MACE-MPA-0 (machine-learned potential) predicts that ZnCdMg (Imma, no. 74) (remark: without LO-TO splitting) has a highest phonon wavenumber at q = 0 (without LO–TO splitting) of 216 1/cm.

SevenNet-l3i5+D3(BJ) (machine-learned potential) gives Nb2Mg4O9 (P63/m, no. 176) a Voigt–Reuss–Hill shear modulus of 62.33 GPa, a VRH-averaged elastic modulus E of 160.7 GPa, an elastic stiffness c11 of 263.4 GPa, an elastic stiffness c12 of 122.3 GPa, an elastic stiffness c13 of 63.53 GPa and an elastic stiffness c33 of 168.2 GPa.

r²SCAN predicts that InZnZrHf (I4/mmm, no. 139) has a crystallographic density D_x of 9.428 g/cc, a ⟨d_NN⟩ of 2.927 Å, an a-axis lattice constant of 4.331 Å, a c-axis length of 16.90 Å, an average bond length from Zr to its 12 closest atoms of 3.039 Å and an average bond length from Hf to its 12 closest atoms of 3.041 Å.

r²SCAN predicts that ZrY3N4 (Cmmm, no. 65) has a mean density of states in a window of roughly ±0.2 eV centred on E_F of 0.142 states/eV per atom.

HSE06+D3(BJ) gives As2S2Se (R3m, no. 160) a calculated smallest direct gap of 1.011 eV and a hole eff. mass (directional harmonic avg.) of 0.439 m₀.

HSE06+D3(BJ) gives TiPt2S5Se (P3m1) a calculated smallest direct gap of 0.617 eV.

r²SCAN gives ZrHf3B2S2 (P3m1, no. 156) a crystallographic density D_x of 9.228 g/cc, a ⟨d_NN⟩ of 2.450 Å, an a-axis lattice constant of 3.486 Å, a c-axis length of 12.18 Å and an avg. NN distance at the B site (6 neighbors) of 2.377 Å.

r²SCAN predicts that AlGa2P2As (Cm, no. 8) (+1.6% strain along [100], no Poisson relaxation) has a ⟨d_NN⟩ of 2.391 Å, a distance from aluminum to the closest atom in its first coordination shell of 2.369 Å and a longest Al bond length in the first coordination shell of 2.437 Å.